Calculated properties

We ran r²SCAN on trigonal NaHo2Te3 [P3m1] and found that its formation energy from the elements is -1.5 eV per atom. We ran r2SCAN0 on cubic Ba2SiO4 [I-43d] and found that its formation energy from the elements is -2.9 eV per atom. In the lab, Ba2SiO4 (orthorhombic, Pnma) shows a formation enthalpy of -2272.3 kJ/mol (298 K). We ran r2SCANh on monoclinic BaGa2O4 [Cm] and found that its formation energy from the elements is -2.5 eV per atom. When cubic ordered Mg0.75Hg0.25S [P-43m] is calculated with HSE, the formation energy from the elements is -1.2 eV per atom. When rhombohedral Ba3Th3Au6Sb8 [R3] is calculated with r2SCAN+rVV10, the formation energy from the elements is -0.9 eV per atom. When Na9Li3Fe6(PO4)8 [R3] is calculated with r2SCAN+U, the formation energy from the elements is -2.3 eV per atom. When orthorhombic ordered Hf0.75Zr0.25B [Pmm2] is calculated with r²SCAN, the formation energy from the elements is -0.8 eV per atom. When orthorhombic La13Bi11O24Se12 [Amm2] is calculated with HSE, the formation energy from the elements is -2.2 eV per atom. We ran r²SCAN on Ti2V2AlC3 MAX phase and found that its formation energy from the elements is -0.8 eV per atom. We ran optB86b-vdW on rhombohedral NaSn2As2 [R-3m] and found that its formation energy from the elements is -0.3 eV per atom. When trigonal NbBe2C2 [P-3m1] is calculated with r²SCAN, the formation energy from the elements is -0.4 eV per atom. When Ge4MoO11 [P-1] is calculated with r²SCAN, the formation energy from the elements is -1.8 eV per atom.